UPt3B2 (space group P6/mmm) by DFT (PBE) → cell volume per atom 14 Å³ per atom
NaSrP (space group P6_3/mmc, #194) by LAK → cell volume per atom 25 Å³ per atom
Ni3Mn5O12 (space group R3, #146) by r2SCAN+U → cell volume per atom 10 Å³ per atom
cubic Laves phase LuAl2 (space group Fd-3m) by r2SCAN meta-GGA → cell volume per atom 19 Å³ per atom